First-principles data

Task: estimate the rev-vdW-DF2 result for the band of the Si-O stretch of OH bonded to Si (the lower in wavenumber of 2 such; one mode per cell) at the reacting site after the step O-SiMe3* + ZrCp(NMe2)3 → O-Zr(C5H5)(NMe2)2* + SiMe3(NMe2) (earlier: SiMe3(NMe2) binds at O-H and loses NMe2 as HNMe2) on α-cristobalite SiO2(101) surface with 4.9 single silanol groups per nm² (simulation cell of 1.6 nm²) (remark: such values missed their lab check in r2SCAN+rVV10; the product may have lower forms).
Answer: harmonic frequency ω 876 1/cm